- tetragonal ScPt2Si2 (scandium platinum silicide) (P4/nmm, no. 129), nickel atom occupying a silicon lattice site (4-fold site), 1 out of 16: r2SCAN+rVV10 (remark: doubtful) ΔE_sub 0.6 eV